Formula & System & Functional & Remark & Transition level above valence band of 4H-SiC (-1/-2) [eV] & Transition level below conduction band of 4H-SiC (-1/-2) [eV] & Transition level above valence band of amorphous SiO2 (-1/-2) [eV] & Transition level below conduction band of amorphous SiO2 (-1/-2) [eV] \\
\hline
a Si vacancy near the interface of SiO2 on 4H-SiC(1-100) & 1.9 Å into the 4H-SiC from interface 1, at a site bonded to 4 C & HSE06 hybrid DFT & one site in one model; a metastable level; this method missed its lab check & 2.44 & 0.69 & 4.59 & 2.88 \\